formula, case, functional, remark, thermodynamic threshold energy at 0 K [eV]
the gas-phase ion-pair formation e⁻ + SH → S⁺ + H⁻ + e⁻, -, r²SCAN-D4//ωB97X-D3(BJ), not checked against measurements, 13.37
gas-phase electron-impact dissociative ionization e + RhFCl2 → RhFCl⁺ + Cl + 2e, -, ωB97M-V//ωB97X-D3(BJ), not checked against measurements; a ground state's spin is unsure, 12.46
gas-phase dissociative ionization e⁻ + SiCpH → SiH⁺ + Cp + 2 e⁻, -, ωB97M-V//ωB97X-D3(BJ), not checked against measurements, 10.86
"dissociative electron ionisation of isolated WCl4(NH2) (products: WCl4, NH2⁺, 2 e⁻)", -, B2GP-PLYP-D3(BJ)//ωB97X-D3(BJ), not checked against measurements, 14.31
the gas-phase dissociative electron attachment e⁻ + HfH3 → HfH2⁻ + H, -, PBE0-D3(BJ)//ωB97X-D3(BJ), not checked against measurements, 2.53
gas-phase electron-impact dissociative ionization e + TaFCl4 → TaFCl3⁺ + Cl + 2e, -, PBE0-D3(BJ)//ωB97X-D3(BJ), not checked against measurements, 11.05
reaction La(OH)3(g) + e⁻ → La(OH)2(g) + OH⁻(g), -, CCSD(T)//ωB97X-D3(BJ), not checked against measurements, 3.43
gas-phase electron-impact dissociative ionization e + BH2(SiH3) → BH2⁺ + SiH3 + 2e, -, PBE0-D3(BJ)//ωB97X-D3(BJ), not checked against measurements, 11.99
gas-phase dissociative ionization e⁻ + Hthd → (CH3)3CC(OH)CHCO + tBu⁺ + 2 e⁻, "parent molecule: 2,2,6,6-tetramethyl-3,5-heptanedione (enol)", B2GP-PLYP-D3(BJ)//ωB97X-D3(BJ), this method's mean absolute error is over its lab check's limit, 10.21
gas-phase dissociative ionization e⁻ + Hnacnac → CH3NC(CH3)CHCCH3⁺ (rearranged) + NHMe + 2 e⁻, "parent molecule: N,N'-dimethyl-2,4-pentanediimine (enamine)", PBE0-D3(BJ)//ωB97X-D3(BJ), -, 9.50
"gas-phase ion-pair formation e⁻ + Ru(C4H6) → Ru⁻ + 1,3-C4H6⁺ + e⁻", ligand: butadiene, PBE0-D3(BJ)//ωB97X-D3(BJ), not checked against measurements; an atom's spin-orbit lowering may be too small, 10.17
gas-phase ion-pair formation e⁻ + GeMe2(SiH3) → GeMe2⁺ + SiH3⁻ + e⁻, -, ωB97M-V//ωB97X-D3(BJ), not checked against measurements, 8.26
the gas-phase dissociative electron attachment e⁻ + ScH → Sc + H⁻, -, B2GP-PLYP-D3(BJ)//ωB97X-D3(BJ), not checked against measurements; a ground state's spin is unsure, 1.61
the gas-phase dissociative electron attachment e⁻ + MoCpMe → MoMe⁻ + Cp, -, B2GP-PLYP-D3(BJ)//ωB97X-D3(BJ), not checked against measurements; spin-contaminated, 3.09
gas-phase ion-pair formation e⁻ + MoMeF2 → MoMeF⁺ + F⁻ + e⁻, -, PBE0-D3(BJ)//ωB97X-D3(BJ), not checked against measurements, 10.13
the gas-phase dissociative ionization e⁻ + WH2F → WHF + H⁺ + 2 e⁻, -, r²SCAN-D4//ωB97X-D3(BJ), not checked against measurements, 16.63
reaction TaF4Cl(g) + e⁻ → TaF3Cl⁻(g) + F(g), -, r²SCAN-D4//ωB97X-D3(BJ), not checked against measurements, 4.31
F⁻ production by DEA to gas-phase AlF(OH)2 with Al(OH)2 as the neutral fragment, -, B2GP-PLYP-D3(BJ)//ωB97X-D3(BJ), not checked against measurements, 3.36
gas-phase dissociative electron attachment e⁻ + SiH2(OtBu) → SiH(OtBu)⁻ + H, -, B2GP-PLYP-D3(BJ)//ωB97X-D3(BJ), not checked against measurements, 2.04
gas-phase electron-impact dissociative ionization e + Co(CO)3(NO) → Co(CO)3⁺ + NO + 2e, -, r²SCAN-D4//ωB97X-D3(BJ), not checked against measurements, 10.43
the gas-phase dissociative ionization e⁻ + IrH(CO)4 → Ir(CO)4⁺ + H + 2 e⁻, -, ωB97M-V//ωB97X-D3(BJ), not checked against measurements, 9.89
Cl⁻ production by DEA to gas-phase MoOCl(OH) with MoO(OH) as the neutral fragment, -, B2GP-PLYP-D3(BJ)//ωB97X-D3(BJ), not checked against measurements, 0.84
the gas-phase dissociative electron attachment e⁻ + SiH3(vinyl) → SiH2(vinyl) + H⁻, -, r²SCAN-D4//ωB97X-D3(BJ), not checked against measurements, 2.92
the gas-phase dissociative electron attachment e⁻ + SbHCl2 → SbCl2 + H⁻, -, CCSD(T)//ωB97X-D3(BJ), not checked against measurements, 1.89
reaction GeBr2I(g) + e⁻ → GeBrI⁻(g) + Br(g), -, B2GP-PLYP-D3(BJ)//ωB97X-D3(BJ), not checked against measurements, -0.12
the gas-phase dissociative electron attachment e⁻ + CFClI → CFI + Cl⁻, -, ωB97M-V//ωB97X-D3(BJ), not checked against measurements, -0.87
gas-phase dissociative ionization e⁻ + ZrF(NMe2) → Zr(NMe2) + F⁺ + 2 e⁻, -, CCSD(T)//ωB97X-D3(BJ), not checked against measurements; a ground state's spin is unsure, 23.87
the gas-phase dissociative electron attachment e⁻ + CoHCl → CoH + Cl⁻, -, ωB97M-V//ωB97X-D3(BJ), not checked against measurements, 0.34
process GeOBr(g) + e⁻ → GeO(g) + Br⁺(g) + 2e⁻, -, CCSD(T)//ωB97X-D3(BJ), not checked against measurements, 12.41
gas-phase dissociative electron attachment e⁻ + Rh(CO)(CNMe) → Rh(CO)⁻ + CNMe, CNMe: methyl isocyanide, PBE0-D3(BJ)//ωB97X-D3(BJ), not checked against measurements, 0.70
gas-phase dissociative electron attachment e⁻ + SbH2(NEtMe) → SbH2 + NEtMe⁻, -, r²SCAN-D4//ωB97X-D3(BJ), not checked against measurements, 1.26
gas-phase dissociative ionization e⁻ + InH2(SMe) → InH2 + SMe⁺ + 2 e⁻, -, CCSD(T)//ωB97X-D3(BJ), not checked against measurements, 12.35